| Formula | Space group | Functional | Mean distance from Ca to its 5 nearest neighbours [Å] |
|---|---|---|---|
| Ca2 O6 Pb1 Sn1 | C2/m | DFT (PBE) | 2.404 |